ScAlN2 (P3m1), at 12 GPa | GW (G0W0@PBEsol) | calculated lowest direct band-gap energy E_dir 4.734 eV